Computed values

Calculations on the (20-23) surface of BaCaGa4 (P6/mmm) with DFT (r2SCAN) yield a surface formation energy of 0.84 J m-2.